Computed values

Ge₅N₈Si (Pm, monoclinic), neutral Ge vacancy (site 4 of 5), supercell of 42 atoms | optB86b-vdW | net spin moment of the cell 4 μB | largest spin moment on one atom 0.665 μB
Al₃As₂Sb (P3m1, trigonal), substitutional Ge impurity at the Sb site, substituted fraction x = 1/4 | DFT-PBE (remark: doubtful: the moment doesn't fit the electron count, so bands are partly filled on this k-mesh) | net spin moment of the cell 0.512 μB | largest spin moment on one atom 0.039 μB
Ge₃N₈Si₃ (Pm, monoclinic), substitutional In impurity at the Si site (site 2 of 3), substituted fraction x = 1/6 | DFT-PBE (remark: doubtful: the moment doesn't fit the electron count, so bands are partly filled on this k-mesh) | net spin moment of the cell 0.695 μB | largest spin moment on one atom 0.229 μB
GeN₄Si₂ (Imma, orthorhombic), neutral Si vacancy (4-fold site), supercell of 56 atoms | r2SCAN+D3(BJ) | net spin moment of the cell 3.952 μB | largest spin moment on one atom 0.504 μB
Mo₂S₃Se (P3̄m1, trigonal), substitutional I impurity at the Se site, substituted fraction x = 1/6 | PBE+D3(BJ) (remark: doubtful) | net spin moment of the cell 0.278 μB | largest spin moment on one atom 0.056 μB
SeTeW (P3m1, trigonal), substitutional Bi impurity at the Te site (site 4 of 4), with 8.33% bismuth | DFT-PBE (remark: doubtful) | net spin moment of the cell 0.000 μB | largest spin moment on one atom 0.000 μB
MgTe₄Zn₃ (P4̄3m, cubic), neutral interstitial H, supercell of 32 atoms | DFT-PBE (remark: doubtful) | net spin moment of the cell 0.498 μB | largest spin moment on one atom 0.122 μB
rutile-type F₂Mn, neutral Mn vacancy, supercell of 24 atoms | DFT-r2SCAN (remark: doubtful: the moment doesn't fit the electron count, so bands are partly filled on this k-mesh) | net spin moment of the cell 3.39 μB | largest spin moment on one atom 4.243 μB
AsGa₄N₃ (P4̄3m, cubic), substitutional Ge impurity at the Ga site, substituted fraction x = 1/16 | DFT-PBEsol (remark: doubtful) | net spin moment of the cell 0.224 μB | largest spin moment on one atom 0.006 μB
O₆Pb₂TiZr (I4mm, tetragonal), substitutional Bi impurity at the Pb site, with 25% bismuth | DFT-PBE (remark: doubtful) | net spin moment of the cell 0.482 μB | largest spin moment on one atom 0.354 μB
AlN₂Sc (P3m1, trigonal), substitutional Se impurity at the N site (site 2 of 6), substituted fraction x = 1/18 | DFT-PBEsol | net spin moment of the cell 1 μB | largest spin moment on one atom 0.118 μB
Be2Al3GaO8 (Pm), Cd substituting for Al (site 2 of 3), 1 in 9 | r2SCAN+D3(BJ)-ATM | net spin moment of the cell 1 μB | largest spin moment on one atom 0.567 μB
zinc-blende GaP (F-43m), Pb substituting for Ga, 1 in 16 | DFT-r2SCAN | net spin moment of the cell 0.927 μB | largest spin moment on one atom 0.092 μB
ZrSn2S5Se (P3m1), P substituting for Se, 1 in 4 | r2SCAN+D3(BJ) (remark: doubtful: the moment doesn't fit the electron count, so bands are partly filled on this k-mesh) | net spin moment of the cell 0.778 μB | largest spin moment on one atom 0.243 μB
Al₃GaN₄ (P4̄2m, tetragonal), substitutional Pb impurity at the Ga site, (001)-oriented, in-plane biaxial strain of -3%, 1 of 4 sites doped | DFT-PBE | net spin moment of the cell 0.969 μB | largest spin moment on one atom 0.137 μB
CdZnIn4O8 (F-43m), N substituting for O (next to 3 In and 1 Zn), 12.5% N | WC | net spin moment of the cell 1 μB | largest spin moment on one atom 0.581 μB
AlGa₂O₆Sc (R3, rhombohedral), substitutional Cd impurity at the Ga site (site 2 of 2), substituted fraction x = 1/8 | vdW-DF-cx (remark: doubtful) | net spin moment of the cell 1 μB
NaI (Fm-3m), Te substituting for I, 12.5% Te | WC | net spin moment of the cell 1 μB | largest spin moment on one atom 0.711 μB
CsAuBr3 perovskite (I4/mmm), neutral Au vacancy (4-fold site), 30-atom cell | DFT (LDA) (remark: doubtful) | net spin moment of the cell 0.000 μB | largest spin moment on one atom 0.000 μB
Ba₂O₆TiZr (Fm3̄m, cubic), neutral Ti vacancy, supercell of 40 atoms | DFT-PBE (remark: doubtful: the moment doesn't fit the electron count, so bands are partly filled on this k-mesh) | net spin moment of the cell 3.333 μB | largest spin moment on one atom 0.511 μB
WSSe (P3m1), neutral W vacancy (site 1 of 4), 36-atom cell | PBE+D3(BJ) (remark: doubtful) | net spin moment of the cell 0.279 μB | largest spin moment on one atom 0.048 μB
Mg₂O₄Si (P3̄m1, trigonal), substitutional Na impurity at the Mg site (site 1 of 2), with 12.5% sodium | DFT-PBEsol | net spin moment of the cell 1 μB | largest spin moment on one atom 0.117 μB
AlBP₂, substitutional Si impurity at the Al site in a sheet, substituted fraction x = 1/8 | DFT-PBE | net spin moment of the cell 1 μB | largest spin moment on one atom 0.279 μB
CdN₂Si (R3m, rhombohedral), substitutional Ag impurity at the Cd site, substituted fraction x = 1/7 | PW91 | net spin moment of the cell 1.074 μB | largest spin moment on one atom 0.220 μB
AlIn₂P₂Sb (I4̄m2, tetragonal), substitutional Pb impurity at the In site, substituted fraction x = 1/10 | r2SCAN+rVV10 (remark: doubtful: the moment doesn't fit the electron count, so bands are partly filled on this k-mesh) | net spin moment of the cell 0.750 μB | largest spin moment on one atom 0.077 μB
NaCl-type BrNa, substitutional Pb impurity at the Na site, substituted fraction x = 1/16 | DFT-PBEsol | net spin moment of the cell 0.921 μB | largest spin moment on one atom 0.241 μB
Br₂Pb (P3m1, trigonal), neutral Br vacancy (site 2 of 6), supercell of 36 atoms | optB88-vdW | net spin moment of the cell 0.985 μB | largest spin moment on one atom 0.154 μB
KNa3I4 (Pm-3m), Te substituting for I (next to 6 Na), 1 in 16 | DFT-r2SCAN | net spin moment of the cell 0.996 μB | largest spin moment on one atom 0.416 μB
rhombohedral BN, neutral B vacancy, supercell of 32 atoms | rev-vdW-DF2 (remark: doubtful) | net spin moment of the cell 3 μB
O₃PdSr₂ (Immm, orthorhombic), substitutional N impurity at the O site (next to 1 Pd), substituted fraction x = 1/15 | DFT (LDA) (remark: doubtful: the moment doesn't fit the electron count, so bands are partly filled on this k-mesh) | net spin moment of the cell 1.138 μB | largest spin moment on one atom 0.566 μB
H₄N₂SeZn (P2₁, monoclinic), neutral N on the Se site, supercell of 32 atoms | PBE+D3 | net spin moment of the cell 1 μB | largest spin moment on one atom 0.288 μB
Al₂AsGa₂P₃ (Pmm2, orthorhombic), neutral Al vacancy, supercell of 32 atoms | PBE+D3(BJ) (remark: doubtful: the moment doesn't fit the electron count, so bands are partly filled on this k-mesh) | net spin moment of the cell 1.852 μB | largest spin moment on one atom 0.135 μB